DFT results

formula & symmetry & system & observed & theory & remark & theoretical energy gap [eV] \\
\hline
orthorhombic Ni$_3$Si$_2$Y & Cmmm & - & - & r2SCAN-L & - & 0.00 \\
Ce3Ni2O6 & I4/mmm & - & - & hybrid DFT (HSE06) & - & 0.00 \\
rhombohedral AlAs$_4$Ga$_5$P$_2$ & R3 & - & - & DD-RSH-CAM & - & 1.75 \\
cubic AlRhSrZr & F$\bar{4}$3m & - & - & PBEsol+DMFT & - & 0.55 \\
ScSbO4 & P21/c & - & - & B1WC & - & 3.80 \\
orthorhombic AlIn$_3$Sb$_4$ & Amm2 & - & - & DFT (r2SCAN) & - & 0.44 \\
cubic BBeSi & F$\bar{4}$3m & - & - & DFT (LDA) & - & 0.00 \\
hexagonal TiS$_2$ (titanium disulfide) & P6$_3$mc & +0.8% biaxial strain parallel to (0001) & unstrained TiS2 (C6, P-3m1): optical gap 0.7 eV (298 K, Ti1+xS2, x near 0) & HSE12 & - & 1.08 \\
Zn3CdSSeTe2 & Cm & - & - & hybrid DFT (HSE06) & - & 1.68 \\
zinc-blende InSb & F-43m & +2.4% uniaxial strain along [110] & unstrained InSb (sphalerite, F-43m): band gap 0.17 eV (300 K, direct) & HISS+SOC & - & 0.34 \\
monoclinic AlInN$_4$Sc$_2$ & Pm & -1% uniaxial deformation along [010] & - & DSH & - & 3.40 \\
cubic AlBa$_2$O$_6$Ru & Fm$\bar{3}$m & under +3% shear between [110] and [001] & - & HSE12 & not the ground state & 2.47 \\
tetragonal Ag$_2$Sc$_3$Zn & P4/mmm & lattice parameters set to Sc$_3$Cu$_2$Zn values & - & PBEsol+SOC & - & 0.00 \\
cubic SSe$_3$Zn$_4$ & P$\bar{4}$3m & - & - & TASK & - & 3.02 \\
rhombohedral Bi$_2$CdK$_4$ & R$\bar{3}$m & - & - & WC & - & 0.46 \\
orthorhombic CMoNRuW$_2$ & Imm2 & - & - & DFT (r2SCAN) & - & 0.00 \\